4H-SiC (space group P63mc), Ir on Si's site, 4H polytype, charge -2, spin 3/2, on the hexagonal site of Si, about C3v symmetry, nucleus: C with 4 Si at 1.87 to 1.90 Å, 4.8 Å from the atom with the most spin, mean of 3 alike; r2SCAN on HSE06 geometries (remark: in a test radical the isotropic part was over 25% off the all-electron value); ¹³C Fermi contact term a 4.32 MHz; b(¹³C) (where A∥ = a + 2b) 0.40 MHz
cubic carbon (space group No. 227), Al substitutional complexed with a native C interstitial, charge -2, spin 1/2, about Cs symmetry, nucleus: C with 3 C at 1.32 to 1.44 Å and 1 Al at 2.04 Å, part of the defect, 1.32 Å from the atom with the most spin; HSE06; ¹³C Fermi contact term a -25.7 MHz; b(¹³C) (where A∥ = a + 2b) -2.15 MHz; integrated spin magnetization in the atom's Voronoi volume 0.001 electrons; spin-up minus spin-down s occupation in the atom's PAW sphere -0.004 electrons; site-projected net spin of p character (PAW sphere) -0.014 electrons